When InLaF6 in Fm-3m (+2% biaxial strain in the (001) plane) is calculated with PET-MAD-S 1.6 (machine-learned potential), the elastic strain energy is 9.755 meV per atom and the average in-plane normal stress (+ tensile, − compressive) is 3.495 GPa.